Within SG4, Pb substituting for Sn in MgGa2SnN4 (I-42m) (1 in 4) is found to have a substitution energy of 2.0 eV.

S substituting for As (site 1 of 4) in CdAl4As4Se (R3m) (1 in 16) was studied in DFT-LDA (remark: doubtful: it includes the strain energy of another functional's geometry), where its substitution energy equals 0.0 eV.

A Nb substitutional on Zr (Nb(Zr)) (site 1 of 2) in HfSe2Te2Zr (P3m1) (1 in 6) was studied in r2SCAN+D3(BJ)-ATM+SOC (remark: doubtful: it includes the strain energy of another functional's geometry), where its substitution energy equals 2.2 eV.

Ga substituting for Zn in Sr4Zn (Pm-3m) (1 in 8) was studied in PET-MAD-S 1.6 (machine-learned potential), where its substitution energy equals -0.4 eV.